Calculated properties

formula & space group & system & functional & remark & surface energy [J/m²] \\
\hline
wurtzite lithium bromide & - & (10-10) surface, film 10.7 angstroms in thickness & PBEsol+D3 & - & 0.31 \\
AgCu9 & Pmmm & (110) surface, 4.2 Å film & EAM (force field) & - & 1.18 \\
β-platinum(IV) oxide & Pnnm & (100) surface, film 13.4 angstroms in thickness & LDA & doubtful: it includes the strain energy of another functional's geometry & 2.06 \\
BaAg2Te2 & Pnma & (010) surface, 6.9 Å film & PET-MAD-S 1.6 (machine-learned potential) & - & 0.50 \\